Calculated properties

When Sr₃V₅O₁₂ in Ia3̄d, No. 230 is calculated with r²SCAN+U, the mass per unit volume is 4.57 g/cc and the energy above the convex hull of competing phases is 32 meV atom⁻¹.
We ran r²SCAN+rVV10 on Be₂Sn₂AsP₃(111̄) in C2, No. 5 and found that its γ_surf is 1.1 J m-2.
When Ag₂HgSiTe₂Se₂ in C2, No. 5 is calculated with r²SCAN+rVV10, the elastic shear modulus is 12 GPa and the Young's modulus is 32 GPa.
We ran DFT-r2SCAN on MgZnTe₂ in P4̄m2, No. 115 (face: (0 0 1)) and found that its weighted surface energy of the Wulff shape is 0.34 J m-2, its Wulff area ratio A_{hkl}/A_total for the dominant form is 62 %, its flatness of the equilibrium crystal habit is 1.04, its Wulff shape elongation is 1, its sphericity of the equilibrium crystal shape is 0.91 and its formation energy of a 5 nm nanoparticle is -0.708 eV atom⁻¹.
We ran DFT-r2SCAN on Fe₃Co₄Al in Im3̄m, No. 229 and found that its bulk modulus K is 202 GPa.
When the (111) surface of AgAl16Ti7O40 in Fmm2 is calculated with DFT-r2SCAN, the γ_surf is 1.5 J m-2.
When Cd2Sb2O7 in Fd-3m is calculated with the study of doping limits (r²SCAN, against HSE06's band edges), the n-type Fermi-level pinning position below the conduction band edge is -1.58 eV and the p-type doping limit above the VBM is 1.00 eV.
We ran r²SCAN+rVV10 on BaAu₂SnS₄ in C222₁, No. 20 and found that its formation enthalpy is -0.9 eV atom⁻¹.
We ran RPA on RPBE's orbitals, for r²SCAN+rVV10's lowest face on Ba₂PtCu in R3m, No. 160 and found that its E_surf (RPA) is 0.25 J m-2.
We ran r²SCAN+rVV10 on SrMg₆Al₂(111) in P4/mmm, No. 123 and found that its γ_surf is 0.9 J m-2.
We ran DFT-HSE06 on Ag₂BeGeS₄ in I4̄, No. 82 and found that its theoretical bandgap is 2.7 eV.
When Ba₂MgTe₃ in Pnma, No. 62 is calculated with DFT-HSE06, the theoretical bandgap is 2.2 eV.
When Li₂Ge₂O₅ (lithium digermanate) in Ccc2, No. 37 is calculated with DFT-r2SCAN, the elastic shear modulus is 38 GPa and the Young's modulus is 97 GPa.
When TbAlSn₂O₇ in P2₁/c, No. 14 is calculated with r²SCAN+rVV10, the formation enthalpy is -2.6 eV atom⁻¹.
We ran DFT-r2SCAN on LaMg₉Pd₃ in C2/m, No. 12 and found that its total magnetic moment per atom is 0.0 Bohr magnetons per atom.
We ran DFT-r2SCAN on Ti₄C₃N in R3̄m, No. 166 and found that its γ (most stable face and termination) is 1.65 J m-2 and its work function ϕ of the energetically favoured termination of the easiest-to-form crystal face is 3.88 eV.